Simulation summary

In3GaAsP3 (R3m) / PBEsol (remark: doubtful: the gap is so narrow that the bands may be crossed or inverted) / calculated band gap: 0.07 eV
Y3Au2Ga (P4/mmm) / HSE06 / mean atomic volume: 23.2 Å³/atom
YAgS2 (C2) / r²SCAN / mean atomic volume: 22.2 Å³/atom
FePtP (P4/nmm) / SevenNet-l3i5 (machine-learned potential) / B_0: 247 GPa
Y2FeNi (P4/mmm) / HSE06 / magnetization M: 0.53 μB per atom
TiNi4Ga (F-43m) / BEEF-vdW / formation energy per atom: -0.31 eV atom⁻¹
Zn6MgS6Se (R3m) / Hartree-Fock / calculated band gap: 8.87 eV
LiInSnTe3Se (P1) / PET-OMAD-S (machine-learned potential) / arithmetic mean of the Voigt and Reuss shear moduli: 12.47 GPa / Hill-averaged Young's modulus: 31.15 GPa / Voigt-Reuss-Hill Poisson ratio ν_VRH: 0.249 / polycrystalline longitudinal sound velocity: 2.661 km s⁻¹ / aggregate shear-wave velocity V_S: 1.538 km s⁻¹ / θ_D^el: 160.8 K